First-principles data

r2SCAN gives Sr2IrPt3Tl4 [P-4m2] an enthalpy of formation of -0.34 eV/atom.
HSE06 predicts that Ca2ScO3F [P4/nmm] has an enthalpy of formation of -3.40 eV/atom.
BEEF-vdW gives CoAu5In2Bi2 [P3m1] an enthalpy of formation of 0.06 eV/atom.
r2SCAN+D3(BJ) gives Pd2SnS6 [C2/m] an enthalpy of formation of -0.41 eV/atom.
r2SCAN+D3(BJ)-ATM gives LiCa5Zn5Sn [Imm2] (remark: doubtful: it includes the strain energy of another functional's geometry) an enthalpy of formation of -0.29 eV/atom.
r2SCAN gives ZrAg5 [P4/mmm] an enthalpy of formation of 0.00 eV/atom.
SCAN gives Al6AsP5 [Cm] (remark: doubtful: it includes the strain energy of another functional's geometry) an enthalpy of formation of -0.72 eV/atom.
MACE-MPA-0 (machine-learned potential) gives Mg2ZrSiO6 [R3] an enthalpy of formation of -2.96 eV/atom.